Simulation summary

BaMg3S4 (P63/mmc) was studied in r²SCAN, where its formation energy from the elements equals -1.77 eV per atom.

PtTlF6 (C2/m) was studied in LDA (remark: doubtful: it includes the strain energy of another functional's geometry), where its formation energy from the elements equals -1.69 eV per atom.